DFT results

formula & symmetry & system & functional & remark & result \\
\hline
oxygen vacancy close to the interface between amorphous Al$_{2}$O$_{3}$ and ($\bar{2}$01) β-Ga$_{2}$O$_{3}$ & - & 0.8 Å into the β-Ga2O3 from interface 2, at a site bonded to 3 Ga & HSE & one site in one model; includes a wider rearrangement of the stack; this method missed its lab check & E(+2/0) − E$_{V}$(β-Ga$_{2}$O$_{3}$) 3.19 eV; transition level below conduction band of β-Ga2O3 (+2/0) 1.00 eV; E$_{t}$ − E$_{v}$ (+2/0), a-Al$_{2}$O$_{3}$ 2.49 eV; conduction band minimum of amorphous Al$_{2}$O$_{3}$ minus the (+2/0) charge transition level 2.95 eV \\
gas-phase reaction HfCl4 + Si(OCH3)(OSiH3)3 → Hf(OSi(OSiH3)3)Cl3 + CH3Cl & - & second reactant: a molecular model of a methoxy group; surface modeled: silica & PW6B95-D3(BJ)//ωB97X-D3(BJ) & not checked against measurements; another of the model's groups binds in the highest saddle, which may lie too low & enthalpy of the singlet transition state relative to the separated reactants at 298 K 119.1 kJ/mol \\
the gas-phase dissociative ionization e⁻ + MgH(iPr) → MgH⁺ + iPr + 2 e⁻ & - & - & B2GP-PLYP-D3(BJ)//ωB97X-D3(BJ) & not checked against measurements & thermochemical reaction threshold ΔE(0 K) 9.09 eV \\
decomposition of adsorbed MoO$_{2}$(NH$_{2}$)Br$_{2}$ to adsorbed MoO$_{2}$Br$_{2}$ and NH$_{2}$ over the Mo/N-terminated (001) surface of β-Mo$_{2}$N & - & - & harmonic transition-state theory on optB88-vdW//rev-vdW-DF2 & the same calculation in rev-vdW-DF2 missed its lab check on barriers; further bonds break past the saddle & log10(k$_{f}$/s⁻¹) at 200 °C 7.0; log10(k$_{f}$/s⁻¹) at 300 °C 8.1; log10(k$_{f}$/s⁻¹) at 400 °C 8.8; log10 of the backward rate constant in site⁻¹ s⁻¹ at 300 °C and unit coverages 2.7 \\
InGaZnO$_{4}$ (R3m) doped with beryllium to 7.7×10²⁰ atoms/cm³ (6.25% of the zinc sites) & - & periodically doped crystal with unmixed Ga and Zn layers, dopants neutral, r2SCAN cell kept as before doping & r²SCAN & not checked against measurements & mean stress-free linear lattice strain -0.266 %; fractional change in the c lattice constant if the supercell were relaxed -0.466 %; lattice strain perpendicular to the c axis upon cell relaxation -0.166 %; linear lattice strain per unit dopant concentration -3.47 Å3; calculated band gap change due to dopant-induced lattice strain alone 0.036 eV \\
Zr4Al3 & P6/mmm & Zr vacancy & r²SCAN & this method missed its lab check on diffusion in compounds; a lower path may exist; uses lower magnetic states in which it wasn't relaxed & migration barrier in the basal plane 2.96 eV; activation energy for diffusion in the basal plane (formation + migration), stoichiometric crystal at 300 °C 5.28 eV; migration energy in the basal plane, referenced to the lowest-energy metastable state on the migration path 1.44 eV \\
heavily gallium-doped 3C-SiC (F-43m, doping concentration 3.0×10²¹ cm⁻³, 6.25% C-site substitution) & - & periodically repeated neutral dopants, lattice constants fixed at the undoped r2SCAN values, no SOC & LAK on r2SCAN geometries & not checked against measurements & calculated E$_{C}$ − E$_{V}$ of the undoped host 2.134 eV \\
beta-Si3N4 & P63/m & P on Si's site next to interstitial H, charge +1, spin 1/2, about C1 symmetry, nucleus: N with 3 Si at 1.73 to 1.75 Å, 2.75 Å from the atom with the most spin & r2SCAN on HSE06 geometries & this charge is never the stable one; in a test radical the isotropic part was over 25% off the all-electron value & a$_{iso}$(¹⁴N) 1.08 MHz; ¹⁴N anisotropic hyperfine constant b (A∥ = a + 2b) 0.92 MHz \\
amorphous InGaZnO_x (In/Ga/Zn molar ratio 3/1/2) & - & Zn atom (bonded to 5 O at 1.95 to 2.23 Å), no defects, quench #7 & r²SCAN & such values missed their lab check; a learned potential made the glass & C_Q (e²qQ/h) of ⁶⁷Zn 25.5 MHz; quadrupole asymmetry parameter η 0.74 \\
bare (0001) face of ruthenium & - & reaction C2H5S* → C2H5* + S* at a full inhibitor layer of ethanethiol (bound by EtSH → C2H5S* + ½ H2; 6.3 per nm²), in-plane cell area 1.57 nm² & r2SCAN+rVV10 & this method missed its lab check on layers' densities and losses & activation energy 0.85 eV \\
Hf(NMe2)4 adsorbed on hydroxylated wurtzite ZnO(0001), with 5.6 bridging OH per nm² & - & adsorbed without dissociation, 0.92/nm² & r2SCAN+rVV10 & the slab has an unscreened polarization field; a bond of the surface opens & Bader charge on the adsorbate (net, positive for electron loss) 0.12 e; adsorption-induced change in vacuum level, ΔE$_{vac}$ 1.34 eV \\
gas-phase DI process e⁻ + TaF$_{5}$(CO) → 2e⁻ + TaF$_{5}$⁺ + CO & - & - & B2GP-PLYP-D3(BJ)//ωB97X-D3(BJ) & not checked against measurements & thermochemical reaction threshold ΔE(0 K) 13.82 eV \\
electron-induced dipolar dissociation of gaseous SnOI into I⁻ and SnO⁺ & - & - & r2SCAN-D4//ωB97X-D3(BJ) & not checked against measurements & thermochemical reaction threshold ΔE(0 K) 7.56 eV \\
O-site vacancy in a stack of orthorhombic Hf$_{0.5}$Zr$_{0.5}$O$_{2}$ between two TiN(111) contacts with O added at an areal density of 5.6 nm⁻² & - & interface 2, 1.3 Å from the electrode's outermost plane, site bonded to 3 Ti and 1 Zr, 6.3×10¹³ /cm² & LAK & one site in one model & number of electrons donated to the metal gate by the defect, Bader partitioning 0.79 \\
I2-type stacking fault in the (0001) plane of random substitutional hcp Ru$_{0.917}$Pt$_{0.083}$ & - & solute atoms not allowed to segregate & PBEsol on r2SCAN geometries & the same calculation in r2SCAN missed its lab check & stacking fault energy (SFE) 511 mJ/m² \\
H-covered 4H-SiC(000-1) with bilayer steps & - & reaction H* + H* → H2(g) (recombinative desorption) at two neighbouring atoms of a step's edge (Si-H and Si-H), 2.62 nm² cell & transition-state theory on HSE06-D3(BJ)//r2SCAN+rVV10 & r2SCAN+rVV10 missed its lab check on barriers; a spin crossing wasn't calculated & lg(k/s⁻¹) at 1100 °C 2.7; lg(k/s⁻¹) at 1350 °C 4.6; lg(k/s⁻¹) at 1600 °C 5.9 \\
layered hexagonal GaN alloyed with In (41.7% of the cation sublattice), flat layers imposed & - & σ = 0, single SQS configuration, Ga$_{28}$In$_{20}$N$_{48}$ & GGA-PBEsol & not checked against measurements & cell length a 3.479 Å; c-axis lattice parameter 4.858 Å \\
a Si dangling bond (backed by two Ge and one O) with As in place of the Si near the interface of HfO2/SiO2 on Si0.75Ge0.25(001) strained to Si & - & 0.4 Å into the Si0.75Ge0.25 from interface 4, the lower (001) face of Si0.75Ge0.25 against SiO2 & HSE & one site in one model & net spin magnetic moment in charge state 0 0.00 μ_B; shortest bond length of the As atom, to O, charge state 0 1.788 Å; partial charge of the arsenic atom from intrinsic atomic orbitals, charge state 0 0.43 e \\
bare Si(001) slab with the (2×1) reconstruction & - & band of the Si-Si stretch of SiH2 bonded to two Si (mixed with the motion of the slab's own bonds; the higher in wavenumber of 2 such; one mode per cell) at the reacting site after the step SiH2(g) → SiH2* (at the two atoms of one dimer (bare Si and bare Si)), 2.4 nm² per periodic cell & GGA-PBEsol & the product may have lower forms & mean bond length ⟨r⟩ of the stretching bonds 2.328 Å \\
amorphous InGaZnO_x (In/Ga/Zn molar ratio 10/1/1) & - & O atom (bonded to 3 In at 2.10 to 2.20 Å), no defects, quench #4 & LAK on r2SCAN geometries & such values missed their lab check; a learned potential made the glass & ¹⁷O quadrupolar coupling constant C_Q 4.88 MHz \\
wurtzite-phase AlN(0001) layer between two rhodium (110) contacts held at the same potential & - & 8 cation planes thick, fcc Rh strained to fit the film, abrupt single-domain model, at the interface that the polarization points away from & r2SCAN+rVV10 & not checked against measurements & areal density of N(film)–Rh(electrode) contacts 12.0 per nm²; shortest N(film)–Rh(electrode) distance 2.03 Å; average N(film)–Rh(electrode) contact distance 2.14 Å; areal density of Al(film)–Rh(electrode) contacts 19.2 per nm²; shortest Al(film)–Rh(electrode) distance 2.60 Å; average Al(film)–Rh(electrode) contact distance 2.94 Å \\
4H polytype of SiC (P6₃mc) with tellurium substituted for 6.25% of its silicon atoms (3.0×10²¹ dopants per cm³) & - & ordered neutral k-site dopants, 4 C neighbors, undoped-host lattice (r2SCAN), site sym. m, w/o SOC & HSE06 on r2SCAN geometries & not checked against measurements; its carriers are neither clearly free nor bound; the conduction band edge is ill-defined & shift ΔE of the lowest CBM-derived majority-spin level upon doping -1.995 eV; spectral weight of the lowest CBM-derived majority-spin level 14 %; doping-induced shift of the second-lowest sublevel of the split conduction band edge (majority spin) -0.207 eV; spectral weight of the second-lowest level into which the conduction band edge splits (majority spin) 32 %; shift on doping of the third-lowest level into which the conduction band edge splits (majority spin) -0.082 eV; spectral weight of the third-lowest level into which the conduction band edge splits (majority spin) 17 % \\
gas-phase dissociative ionization e⁻ + IrCp(PF3) → Ir(PF3) + Cp⁺ + 2 e⁻ & - & - & ωB97M-V//ωB97X-D3(BJ) & not checked against measurements; a ground state's spin is unsure & thermochemical reaction threshold ΔE(0 K) 11.56 eV \\
the gas-phase dissociation RuF(NH2) → RuF + NH2 & - & - & B2GP-PLYP-D3(BJ)//ωB97X-D3(BJ) & not checked against measurements & bond dissociation energy (BDE) at 0 K 3.37 eV \\
Si at the Σ9 (221)[1-10] symmetric tilt grain boundary in fcc Rh & - & substituting for Rh, 4.62 solute atoms per nm² & r2SCAN + Landauer transport & this method missed its lab check on pure metals' clean boundaries; may not be converged & Δγ$_{GB}$ (specific resistance change from the clean GB) 0.158 fΩ m²; resistance–area product (RA) 0.562 fΩ m²; mean electron reflectivity 55.9 %; Landauer conductance per unit area 0.9955 ×10¹⁵ S/m² \\
diffusion of an interstitial Al atom along the Σ5[001](310) symmetric tilt GB in RuAl (CsCl structure) & - & - & RPBE & not checked against measurements & activation energy for migration along [001] 1.76 eV \\
amorphous SiO$_{2}$ with 4.1 OH/nm² & - & bis(cyclopentadienyl)dimethylhafnium adsorbed on a full inhibitor layer of acetic acid (bound by AcOH + OH* → C2H3O2* + H2O; 3.4 per nm²), less one molecule per cell,, in-plane cell area 1.45 nm² & transition-state theory on ωB97M-V//r2SCAN+rVV10 & not checked against measurements; one patch of a glass that a learned potential made; the slab has a lower form; with estimated vibrations & Arrhenius activation energy for molecular desorption (250 °C) 0.77 eV; log10 of the rate coefficient for molecular desorption in s⁻¹ at 150 °C 8.6; log10 of the rate coefficient for molecular desorption in s⁻¹ at 250 °C 10.4; log10 of the rate coefficient for molecular desorption in s⁻¹ at 350 °C 11.5 \\
H-transfer step from adsorbed SiH$_{2}$Cl to the Cu(111) surface, SiH$_{2}$Cl* → SiHCl* + H* & - & - & harmonic transition-state theory on RPBE//rev-vdW-DF2 & - & log10(k$_{f}$/s⁻¹) at 200 °C 11.2; log10(k$_{f}$/s⁻¹) at 300 °C 11.6; log10(k$_{f}$/s⁻¹) at 400 °C 11.9; log10 of the backward rate constant in site⁻¹ s⁻¹ at 300 °C and unit coverages 11.3 \\
wurtzite AlN (0001) slab model (space group P63mc, 3 cation layers, no substrate) & - & 2×2 cell, with 1 × (N³⁻ added on the positive face and N³⁻ taken off on the negative face) per 33 Å² cell & r2SCAN+rVV10 & not checked against measurements & mean d(M–N_3c) at the P⁻ surface 1.79 Å; mean atoms-in-molecules (AIM) charge per N atom bonded to 3 cations at the negative (P−) polar face -2.31 e \\
InGaZnO$_{4}$ (indium gallium zinc oxide) & P2/m, no. 10 & complex of zinc on the gallium site and interstitial hydrogen, Ga and Zn ordered in rows, charge +1, spin 1/2, about C1 symmetry, nucleus: O with 1 Zn at 1.97 Å and 3 In at 2.17 to 2.19 Å, 2.88 Å from the atom with the most spin & r2SCAN on HSE06 geometries & in a test radical the isotropic part was over 25% off the all-electron value & ¹⁷O A$_{iso}$ -10.2 MHz; anisotropic part b of the ¹⁷O hyperfine interaction (A∥ = a$_{iso}$ + 2b) -12.1 MHz \\
amorphous In-Ga-Zn oxide (In:Ga:Zn = 1:3:6) & - & O vacancy holding one H (charge 0; as H on metal; the missing O was bonded to 2 Ga and 2 Zn; nearest metals Zn at 1.8 Å, Zn at 2.2 Å, Ga at 2.7 Å, Ga at 3.1 Å and Ga at 3.4 Å) & LAK on r2SCAN geometries & not checked against measurements; a learned potential made the glass; this form is never the stable one in HSE06 & root-mean-square width of the entire electron spin resonance spectrum arising from indium, gallium and hydrogen hyperfine interactions 92.0 mT; standard deviation of the complete electron paramagnetic resonance line shape from hyperfine coupling to all indium, gallium and hydrogen nuclei but the single largest contributor 3.9 mT; spin-density participation ratio normalised to a cell of about 150 atoms 0.042 \\
Si dangling bond with three C back bonds near the interface of SiO$_{2}$ on 4H-SiC{0001} polar faces & - & 0.8 Å into the 4H-SiC from interface 1, the Si face, (0001), of 4H-SiC against SiO2, total charge 0, reaction: Si• + HF → Si-F + H & r2SCAN+rVV10 & one path at one site in one model; the released atom ends up bonded, not free; not checked against measurements & reaction energy, ΔE -1.77 eV \\